When LiBiSnTe3 (P3m1) is calculated with HSE06, the calculated energy gap is 0.8 eV. When Mn2CrV3P6O24 (P1) is calculated with HSE06, the calculated energy gap is 1.8 eV. We ran r2SCAN on Y5MgS6 (yttrium magnesium sulfide) (C2/m) and found that its calculated energy gap is 0.0 eV. We ran r2SCAN on Na6FeS4 (sodium iron sulfide) (P63mc) and found that its calculated energy gap is 0.7 eV. When MgNi2O4 (magnesium nickel oxide) (Cmcm) is calculated with r2SCAN+U, the calculated energy gap is 0.0 eV. When TaAu2 intermetallic (I4/mmm) is calculated with r2SCAN, the calculated energy gap is 0.0 eV. We ran r2SCAN+rVV10 on KTl2UTe4 (potassium thallium uranium telluride) (P2/m) and found that its calculated energy gap is 0.0 eV. When RuCuP (ruthenium copper phosphide) (Pmn21) is calculated with HSE06, the calculated energy gap is 0.0 eV. We ran HSE06 on Ta2SiTe4 (P21/c) and found that its calculated energy gap is 0.3 eV. When Rb2KGa3F12 (rubidium potassium gallium fluoride) (R-3m) is calculated with HSE06, the calculated energy gap is 8.0 eV. When monoclinic CuF2 (P21/c) is calculated with HSE06, the calculated energy gap is 4.7 eV. We ran r2SCAN on Ba6AuZn2N (barium gold zinc nitride) (P21/c) and found that its calculated energy gap is 0.0 eV. We ran HSE06 on LiIn2PaSe4 (lithium indium protactinium selenide) (P2/m) and found that its calculated energy gap is 0.9 eV. When MgBaSiSe4 (P21/m) is calculated with HSE06, the calculated energy gap is 2.5 eV. We ran HSE06 on MgH4S2I2 (Cmm2) and found that its calculated energy gap is 4.8 eV. When Tl2HgBr8 (thallium mercury bromide) (C2/m) is calculated with HSE06, the calculated energy gap is 2.2 eV. We ran HSE06 on LaAlP2O8 (P-3) and found that its calculated energy gap is 7.4 eV. Experimentally, La2S3 (phase not stated) has a band gap of 2.91 eV. When La2S3 (lanthanum sulfide) (Pnma) is calculated with HSE06, the calculated energy gap is 1.5 eV. We ran HSE06 on NpCe2N2Se2 (C2/m) and found that its calculated energy gap is 0.9 eV. We ran HSE06 on ZrFeRhAl intermetallic (F-43m) and found that its calculated energy gap is 0.7 eV. When RaErAgTe3 (radium erbium silver telluride) (Cmcm) is calculated with HSE06 (remark: 4f levels left out), the calculated energy gap is 1.4 eV. When Mg3CrTa3N8 (magnesium chromium tantalum nitride) (R-3m) is calculated with HSE06, the calculated energy gap is 1.4 eV. We ran HSE06 on K2IrS2 (potassium iridium sulfide) (Immm) and found that its calculated energy gap is 0.0 eV. We ran r2SCAN on Y3Cu3Si (C2/m) and found that its calculated energy gap is 0.0 eV.